Calculated properties

AuAgAs2O6 [C2/c] by PBE+D4 (remark: doubtful: it includes the strain energy of another functional's geometry) → enthalpy of mixing ΔH_mix from the C2/c end members AgAsO3 and AuAsO3 5.499 meV atom⁻¹